Calculated properties

Compound & Symmetry & System & Method & Remark & Result \\
\hline
T-phase (P42/nmc) Hf₀.₅Zr₀.₅O₂ (100) film with 8 layers of metal ions and vacuum on both sides & - & indexed on a 3.6 × 3.6 × 5.2 Å cell, Hf and Zr in alternate planes, with 1 NH3 taken up on each face per 37 Å² cell & r²SCAN+rVV10 & not checked against measurements; it may have no barrier to the lower form; only metastable & mean cation q_Bader (cation layer 1 from the surface, two-face average) 2.61 e; mean cation q_Bader (cation layer 2 from the surface, two-face average) 2.68 e; mean cation q_Bader (cation layer 3 from the surface, two-face average) 2.67 e; mean cation q_Bader (cation layer 4 from the surface, two-face average) 2.68 e \\
CH3CH2OH adsorbed on Rh(111) precovered with 1.9 (MeCp) per nm² & - & 1.57 nm² cell & optB88-vdW//rev-vdW-DF2 & the same calculation in rev-vdW-DF2 missed its lab check on clean surfaces; the clean surface's cell may differ in width; it binds differently on the clean surface & ΔE_ads relative to the clean surface (positive = weaker adsorption) 0.08 eV \\
alpha-cristobalite SiO₂ (101) surface carrying 4.9 × 10¹⁴ single silanols/cm² & - & band of the symmetric N-C stretch of CH2 bonded to C and N (mixed with the rock of CH3 bonded to C; C-C stretch of CH3 bonded to C; one mode per cell) at the reacting site after the step O-H* + Hf(NEt2)4 → O-Hf(NEt2)3* + HNEt2, 1.6 nm² cell & r²SCAN+rVV10 & not checked against measurements; the product may have lower forms & IIR per cell (E ⊥ surface) 3.2 km/mol \\
amorphous indium gallium zinc oxide with an atomic ratio of In:Ga:Zn = 3:2:1 & - & O atom (bonded to 3 In and 1 Zn; 3.25 Å from the defect) at an O vacancy (charge 0; the missing O was bonded to 1 In, 1 Ga and 1 Zn; nearest metals Zn at 1.6 Å, Ga at 1.6 Å, In at 2.2 Å, Ga at 3.2 Å and Ga at 3.7 Å) & LAK on r²SCAN geometries & such values missed their lab check; a learned potential made the glass; the sign means little, as η is near 1 & ¹⁷O C_Q -2.48 MHz \\
monoclinic HfO₂ & P2₁/c, #14 & (Ba_Hf + Ta_Hf) complex, in its lowest form at each charge & HSE06 & the spin is unsure; the pair may not be bound; the supercell may bias an open shell's anisotropy; not checked against measurements & P_min (q = -3, EF at VBM), lowest principal value of the elastic dipole tensor Pij (P > 0 for expansion) 19.4 eV; intermediate principal component of the defect elastic dipole in charge state -3, Fermi energy at the valence-band maximum, positive for a defect that expands the host 26.6 eV; P_max(q = -3, EF = E_VBM), largest eigenvalue of the elastic dipole tensor (positive = expansion) 40.4 eV \\
reaction Ru(dmbd)(CO)3* → Ru(CH3C(CH2)C(CH2)CH2)(CO)3* + H* on Ru(10-15) precovered with 11.8 H per nm² & - & 1.69 nm² cell, dmbd: 2,3-dimethylbutadiene & r²SCAN+rVV10//rev-vdW-DF2 & the same calculation in rev-vdW-DF2 missed its lab check on clean surfaces' barriers & transition-state energy relative to the gas-phase reactant -1.86 eV \\
indium gallium oxide (amorphous, 2 In per 1 Ga) & - & metal with the most spin at an O vacancy (charge +1) & HSE06 on r²SCAN geometries & not checked against measurements; a learned potential made the glass; this method's Ga and In couplings were 30 to 70% too small in two measured radicals; the isotropic part lacks core polarization; such forms are almost never the stable ones; most sites may ionize in a larger cell; some sites ionize in HSE06 & A_iso(⁶⁹Ga), averaged over 7 sites where that is Ga 1727 MHz; min. A_iso(⁶⁹Ga) of 7 sites where that is Ga 1134 MHz; most positive signed A_iso of ⁶⁹Ga among 7 sites where that is Ga 2607 MHz; 1σ of the isotropic ⁶⁹Ga HFC over 7 sites where that metal is Ga 540 MHz \\
InF₃ (011̄2) & - & ligand transfer F* + SnCl4 → Cl* + SnFCl3, which hands Cl to a top In atom (originally bonded to 6 F), 1.17 nm² cell & r²SCAN+rVV10 & this method missed its lab check on barriers; a higher saddle may lie on the way; a lower path may exist; a more strongly bound state lies off this path; the barrier may be largely the molecule's release from another site; the saddle may be that of another motion & max_(i<j) (Ej − Ei) along the reaction path, including desorption 1.66 eV \\
gas-phase dissociative electron attachment e⁻ + SiI(OMe)3 → Si(OMe)3⁻ + I & - & - & CCSD(T)//ωB97X-D3(BJ) & not checked against measurements & thermodynamic threshold energy at 0 K 2.13 eV \\
bare TiN(100) & - & Si atom (bonded to 2 Cl, and to N and Ti of the surface) of intact adsorbed SiCl2, coverage 0.86 per nm² & PBEsol ΔSCF on r²SCAN+rVV10 geometries & not checked against measurements & Si 2p3/2 BE shift from Si with 2 bonded Cl neighbors in SiCl₂ vapor (WF of the adsorbate-free surface added) -5.17 eV \\
the aqueous cleavage of the Al-O bond of AlCl2(H2O)-OAl(OH)2(H2O) (a cluster model of Al2O3) by HF & - & 3 further explicit waters, etchant at 1 mol/L, a path on which the metal first binds the new group & ωB97M-V/C-PCM//B3LYP-D4 & this method missed its lab check; includes the metal's uptake of water; the metal may hold too few waters; forms with a further bridge, which can be much lower, were left out & ΔGRC relative to isolated reactants (T = 25 °C) -61.1 kJ/mol; relative Gibbs energy of TS1 (Al-F formation, 25 °C, separated reactants taken as zero) -7.3 kJ/mol; ΔG(INT) relative to isolated reactants (bond unbroken, new metal-bound group other than H₂O, T = 25 °C) -73.5 kJ/mol; ΔG‡(TS2) with respect to the separated reactants for Al–O bond scission at 25 °C -34.7 kJ/mol; ΔG(separated reactants → product complex) at 25 °C -60.9 kJ/mol \\
orthorhombic antipolar ZrO₂ (space group No. 61, Pbca) containing lanthanum on 6.25% and tantalum on 6.25% of its cation sites & - & clamped to the polar phase's (001) plane at -2% biaxial strain, in its own lowest orientation, one quasi-random Zr28La2Ta2O64 cell & r²SCAN+rVV10 & not checked against measurements & shortest edge length of the pseudo-cubic unit cell 4.995 Å; intermediate-length cell edge in the pseudocubic setting 5.185 Å; maximum pseudocubic lattice parameter 5.283 Å \\
amorphous In-Ga-Zn oxide (In:Ga:Zn = 2:3:1) & - & O atom (bonded to 1 In and 2 Ga; 2.88 Å from the defect) at an O vacancy holding one H (charge -1; as H on metal; the missing O was bonded to 1 In, 1 Ga and 1 Zn; nearest metals In at 1.8 Å, Zn at 2.1 Å, Ga at 2.3 Å, In at 3.2 Å and In at 3.3 Å) & r2SCAN & such values missed their lab check; a learned potential made the glass; it may ionize in a larger cell; metals trap two of the electrons, and in HSE06 such forms are almost never as stable as charge +1; includes a lasting rearrangement of the glass & ¹⁷O C_Q 3.68 MHz; quadrupolar asymmetry parameter ηQ 0.34 \\
vacant O site near the boundary between HfO₂ and GaAs(110) & - & 5.4 Å into the amorphous HfO2 from interface 1, the upper (110) face of GaAs against HfO2, at a site bonded to 3 Hf & HSE06 & one site in one model; a metastable level; the glass itself may hold the carrier; not converged with the cell's size; a lower structure may be missing; this method missed its lab check & Fermi level position above the GaAs VBM where the stable charge state changes between +2 and +1 1.13 eV; EC − Et (+2/+1, GaAs) 0.12 eV; (+2/+1) charge transition level above the a-HfO₂ VBM 4.54 eV; (+2/+1) charge transition level below the CBM of amorphous HfO₂ 1.02 eV \\
Pt(PF₃)(ads) → Pt(ads) + PF₃(ads) on Pt(111) & - & - & optB88-vdW//rev-vdW-DF2 & this method puts whole depositions too far uphill & ΔE of reaction with adsorbates at infinite separation 0.28 eV \\
zinc blende AlN with C on 4.17% of the anion sites and O on 4.17% of the anion sites & - & stress-free, Al48C2N44O2 cell & PBEsol & not checked against measurements & relative energy with respect to the wurtzite phase 45.1 meV per formula unit \\
combined attack of HF(aq) and H₃O⁺(aq) that cleaves the Si–N bond in silicon nitride modeled as the cluster Si(NHSiH₃)₂F-NHSiH₃ & - & 3 further explicit waters, etchant at 1 mol/L, its parts already together, associative path & LC-ωPBE-D3(BJ)/SMD//B3LYP-D4 & this method missed its lab check; in ωB97M-V/SMD it lies below a neighboring minimum, so is no barrier from that side & Gibbs free energy of the second transition state (H transfer) relative to the separated reactants at 25 °C -14.5 kJ/mol \\
•Si≡Si3 defect near the SiO₂/Si(001) interface in model 3 & - & 0.8 Å into the Si from interface 2, total charge 0, reaction: Si• + HF → Si-F + H & r²SCAN+rVV10 & one path at one site in one model; the released atom ends up bonded, not free; the products have a lower arrangement; not checked against measurements & reverse reaction barrier 1.38 eV; ΔE = E_final − E_initial -0.34 eV \\
Ti on Mo's site in free-standing monolayer MoS2 (2H) under 2% biaxial compression & - & - & rev-vdW-DF2 & such values missed their lab check & double acceptor level (-/2-) above Ev 1.55 eV; double acceptor level (-/2-) below Ec 0.26 eV; absolute (-1/-2) transition level (vacuum level = 0) -4.51 eV \\
product complex for the gas-phase silylation reaction Al(CH₃)₃ + Si₂Cl₆ → Al(SiCl₃)(CH₃)₂ + SiCl₃CH₃ & - & singlet & ωB97X-D3(BJ) & - & S − S(separated reactants) at 298 K and 1 bar -164.1 J/(mol K); aluminum–chlorine interatomic distance for the additional bond joining the reactants 2.56 Å; bond order (Mayer) of the additional Al···Cl bonding interaction between the reactants 0.32; net charge of the first reactant fragment from Hirshfeld population analysis -0.01 e \\
reaction AlH(CH3)2* → AlH(CH3)* + CH3* on Al-terminated θ-CuAl2(001) precovered with 1.1 iPr-amd per nm² & - & 1.83 nm² cell, iPr-amd: N,N'-diisopropylacetamidinate & RPBE//rev-vdW-DF2 & - & activation energy from the adsorbed reactant 0.21 eV; reverse barrier height, Eb,rev, from products at infinite separation on the surface 0.54 eV; transition-state energy relative to the gas-phase reactant -0.34 eV \\
Si(100)-2×1 with the dangling bond of every dimer atom saturated by one Cl & - & etch step (*Si)2(*SiCl)CCl + HCl(g) → (*Si)2CHCl + *SiCl2 (HCl breaking the C-Si dimer bond; C in place of the reacting Si atom), 1.18 nm² cell & RPBE//r²SCAN+rVV10 & r2SCAN+rVV10 missed its lab check on barriers; a lower path may exist & forward barrier from the adsorbed state 2.29 eV; energy of the transition state with respect to the infinitely separated reactants 2.34 eV; reverse barrier height 2.75 eV; overall reaction barrier, taken as the greatest climb from any state to one after it 2.34 eV \\
MoOCl₄(g) + 4 Al(CH₃)₃(g) → Mo(s) + 4 Al(CH₃)₂Cl(g) + CO(g) + 3 CH₄(g) & - & - & ωB97M(2) with measured sublimation enthalpies & the same calculation in ωB97M-V missed its lab check & heat of reaction at 298 K (ΔH) -5.43 eV \\
additional germanium atom in an amorphous SiBCN matrix containing 8% hydrogen & - & charge 0, mean over cells & PBEsol on r²SCAN geometries & not checked against measurements; the glass is a bond-switching model; the guest binds to a flaw of the glass in some cells; a lower path may be missing & energy barrier to migrate 10 Å from the most stable site 2.42 eV \\
O vacancy near the interface of orthorhombic HfO₂(100) on amorphous SiO₂ & - & 5.0 Å into the amorphous SiO2 from interface 1, total charge 0, reaction: Si-Si + H2O → Si-OH + H-Si & HISS + transition-state theory with a kT/h prefactor & one path at one site in one model; may include a change elsewhere in the stack; the products have a lower arrangement; not checked against measurements & log10(k_reverse [s⁻¹]) at 125 °C, incl. ZPE -20.7; log10(k_reverse [s⁻¹]) at 400 °C, incl. ZPE -6.8 \\
diamond-cubic Ge & Fd-3m & Ga on Ge's site next to N on Ge's site, at the measured lattice, charge -1, spin 1/2, about C3v symmetry, nucleus: Ge with 4 Ge at 2.45 to 2.47 Å, 6.36 Å from the atom with the most spin, mean of 6 alike & DD-PBE0 on HSE06 geometries & the cell is far too small for this state; sensitive to the k-mesh; the isotropic part lacks core polarization & ⁷³Ge Fermi contact hyperfine interaction -16.4 MHz; b(⁷³Ge) (hyperfine tensor with A∥ = a + 2b) -0.37 MHz \\
amorphous indium gallium zinc oxide with an atomic ratio of In:Ga:Zn = 1:4:1 & - & O atom (bonded to 3 Ga; 2.48 Å from the defect) at interstitial H (charge -1; as H on metal; nearest metals Ga at 1.7 Å, Ga at 1.8 Å, Ga at 2.6 Å, Zn at 2.7 Å and In at 3.1 Å) & HSE06 on r²SCAN geometries & such values missed their lab check; a learned potential made the glass; usually not the lowest form at this charge & ¹⁷O C_Q 5.84 MHz \\
initially bare cubic TaN(100), then modified (N replaced by 3 F: 1.3 per nm²) & - & recoil ejection of F from the surface, kick along the outward normal to the F atom, which has 1 F-Ta bond to the surface and is outermost, 0.77 nm² cell at 0 K & r2SCAN & not checked against measurements & unrelaxed removal energy of neutral F (all atoms fixed) 6.12 eV \\
vacant In site near the boundary between Al₂O₃ and In₀.₅Ga₀.₅As(110) & - & 7.0 Å into the In0.5Ga0.5As from interface 2, the lower (110) face of In0.5Ga0.5As against Al2O3, at a site bonded to 4 As, Fermi level at the VBM of In0.5Ga0.5As, against tetragonal In & HISS & one site in one model; a hybrid's energy for a metal is a doubtful reference; not checked against measurements & E_f (q = 0) 4.02 eV; E_f (q = -1) 4.47 eV; E_f (q = -2) 5.13 eV; E_f (q = -3) 5.88 eV \\
intermediate in the aqueous cleavage of the Si-Si bond of SiH2(SiH3)-SiH3 (a cluster model of silicon) by HF2⁻ & - & 4 further explicit waters, etchant at 1 mol/L, associative path; at this point: adduct & ωB97M-V/SMD//B3LYP-D4 & - & Si–Si(leaving group) Wiberg bond index 0.83; IAO-derived charge of the silicon center 0.49 e; leaving Si atom charge (IAO) 0.19 e; Si-F Wiberg bond order (new bond) 0.26 \\
gaseous AlCpCl & - & name: chloro(cyclopentadienyl)aluminium & G0W0@ωB97X-D3(BJ)//ωB97X-D3(BJ) & not checked against measurements & electron binding energy of occupied level 7, numbered downward from the highest with degenerate levels taken together 13.8 eV; electron binding energy of occupied level 8, numbered downward from the highest with degenerate levels taken together 14.5 eV; electron binding energy of occupied level 9, numbered downward from the highest with degenerate levels taken together 15.1 eV; electron binding energy of occupied level 10, numbered downward from the highest with degenerate levels taken together 18.3 eV; electron binding energy of occupied level 11, numbered downward from the highest with degenerate levels taken together 18.7 eV; electron binding energy of occupied level 12, numbered downward from the highest with degenerate levels taken together 23.2 eV \\
additional N atom in a-Ta₅₀Si₂₀N₃₀ & - & in one cell, at the most stable site, with nearby atoms Si 1.72, Ta 2.03, Ta 2.15, Ta 2.16 Å away, without zero-point energy & RPBE on rescaled r²SCAN geometries & not checked against measurements; a learned potential made the glass & E_sol (most stable site, per atom, vs. N₂ gas) -0.60 eV \\